First-principles data

Task: estimate the r2SCAN+U+rVV10 result for Ag2CoBr4 (I-42m, No. 121).
Answer: layer net moment 3 μB per formula unit, layer thickness between outermost nuclei 2.89 Å, layer strain when freed -6.7 %, layer spacing in the crystal 3.99 Å and shortest contact between layers 3.68 Å

Q: What does HSE give for the MnTi2O4 (001) surface (I4_1/a, No. 88) (Mn termination above 2 O, from the bulk band edges)?
A: The electron affinity is 3.23 eV.

Task: estimate the r2SCAN+U result for the LiLa4NiO8 (110) surface (Cmmm, No. 65) (a half layer of Li termination above La).
Answer: outer atoms move out from slab middle (Li) -0.33 Å

Q: What does r²SCAN give for the (001) surface of MgSiAsP (Cc) (ending in half a plane of AsP over MgSi, from the bulk band edges)?
A: The ionization potential is 5.73 eV.

Q: What does r2SCAN+U give for the CaLaCrWO6 (10-1) surface (Pc, No. 7) (a half layer of O termination above 2 O, O, CaLaCrW, O and 2 O, from the bulk band edges)?
A: The electron affinity is 3.10 eV.

Task: estimate the r²SCAN result for a substitutionally disordered alloy of CuAl0.5Ga0.5S2 (I-42d, No. 122).
Answer: mixing energy 0.7 meV/atom, interaction parameter 0.011 eV per shared site, density 3.96 g/cm³ and volume above Vegard's law 0.0 %

Q: What does HSE give for vanadium substituting for yttrium in SrY2O4 (Fd-3m, No. 227)?
A: The transition level above valence band (+2/+1) is 1.57 eV, the transition level below conduction band (+2/+1) is 3.70 eV, the transition level above valence band (+1/0) is 2.60 eV, the transition level below conduction band (+1/0) is 2.68 eV, the transition level above valence band (0/-1) is 4.04 eV and the transition level below conduction band (0/-1) is 1.24 eV.

Task: estimate the r²SCAN result for a substitutionally disordered alloy of Au0.762Pt0.238Al2 (Fm-3m, No. 225).
Answer: mean nearest neighbour distances (Au–Al) 2.61 Å and mean nearest neighbour distances (Pt–Al) 2.55 Å